crystal, symmetry, case, method, hole mass (harmonic mean over directions) [m_e]
CdGeGa2O5, P3m1, -, TASK, 1.556
B8 MgTe, -, uniaxial [11-20] strain of -1%, MN12-L, 0.525